Simulation summary

Q: What does r²SCAN give for a SnPt2SrAs(010) slab [P21/m] (film 8.9 angstroms in thickness)?
A: The average nearest-neighbor distance is 2.660 Å, the extent of the slab's atomic coordinates along the surface normal is 7.254 Å and the smallest interatomic separation is 2.459 Å.

Task: estimate the r²SCAN result for a Ta2Hf2C3(11-20) slab [R3m] (film 8.0 angstroms in thickness).
Answer: average nearest-neighbor distance 2.123 Å, extent of the slab's atomic coordinates along the surface normal 6.562 Å and smallest interatomic separation 2.022 Å